Simulation summary

| formula | system | functional | remark | result |
|---|---|---|---|---|
| Q³ α-cristobalite SiO₂(101) surface (4.9 SiOH nm⁻²) | band of the O-H stretch of weakly hydrogen-bonded OH bonded to Si (one mode per cell) at the reacting site after the step O-SiMe3* + Sn(NMe2)4 → O-Sn(NMe2)3* + SiMe3(NMe2) (earlier: SiMe3(NMe2) binds at O-H and loses NMe2 as HNMe2), 1.6 nm² cell | PBEsol | not checked against measurements; the product may have lower forms; rough, from few k-points | per-cell infrared absorption intensity summed over x and y in the surface plane 650 km/mol |
| H/Si(100)-(2×1) at 1 ML coverage (one H on each dimerized Si) | band of the C-C stretch of CH3 bonded to C (mixed with the skeletal bend at C bonded to three C and Hf; 2 modes per cell) at the reacting site after the step Si-H* + Hf(MeCp)2Me(OMe) → Si-Hf(MeCp)2(OMe)* + CH4, 1.2 nm² cell | PBEsol | not checked against measurements; the product may have lower forms | infrared intensity per cell for polarization perpendicular to the surface 0.1 km/mol |
| β-Si₃N₄(0001) with surface densities of 6.0 nm⁻² for NH₂ and 6.0 nm⁻² for NH | band of the Hf-N stretch of NH2 bonded to Hf (one mode per cell) at the reacting site before the step N-Hf(NH2)(NEtMe)2* + NH3 → N-Hf(NH2)2(NEtMe)* + HNEtMe (earlier: Hf(NEtMe)4 binds at N-H and loses NEtMe as HNEtMe, then NH3 replaces the grafted group's NEtMe with NH2, releasing HNEtMe), 1.5 nm² cell | rev-vdW-DF2 | not checked against measurements; less sure, as it couples to atoms that were held | infrared intensity per cell for polarization perpendicular to the surface 2.2 km/mol |
| amorphous HfO₂ surface model (OH coverage = 6.7 nm⁻²) | band of the O-H stretch of hydrogen-bonded OH bonded to two Hf (one mode per cell) at the reacting site before the step O-H* + HfCl4 → O-HfCl3* + HCl, 1.2 nm² cell | r2SCAN+rVV10 | not checked against measurements; one small patch, and a learned potential made the glass | infrared intensity per cell for polarization perpendicular to the surface 9.8 km/mol |
| amorphous InGaZnO₄ surface model (OH coverage = 6.9 nm⁻²) | band of the O-H stretch of hydrogen-bonded OH bonded to Ga and In (the higher in wavenumber of 2 such; one mode per cell) at the reacting site before the step O-H* + O-WF5* → (O)2WF4* + HF (earlier: WF6 binds at O-H and loses F as HF), 1.2 nm² cell | rev-vdW-DF2 | not checked against measurements; one small patch, and a learned potential made the glass | infrared intensity per cell for polarization perpendicular to the surface 17 km/mol |